compound  space group  case  theory  remark  result
Nb2Mo2CN3  #156  -2.4% uniaxial deformation along [0001]  r²SCAN  -  cell length a 2.943 Å; lattice parameter c 11.22 Å; density ρ 8.518 g/cm^3; average nearest-neighbor distance ⟨dNN⟩ 2.176 Å; distance from nitrogen to the closest atom in its first coordination shell 2.145 Å; distance from N to its farthest first-shell neighbor 2.279 Å
ZnN6 (zinc nitride)  #5  pressure: 6 GPa  HSE06+BSE  -  Eb^exc of the direct-exciton ground state 1.224 eV; optical reflectivity at a wavelength of 589 nm 12.14 %; 589 nm refractive index 2.070
PS3F  #7  +2.4% (100) biaxial strain  HSE06+D3  -  volume 24.8 Å^3/atom
ordered As2S1.5Te1.5  -  2D sheet, +1.5% in-plane biaxial strain  LDA  doubtful  CBM depth below vacuum 5.05 eV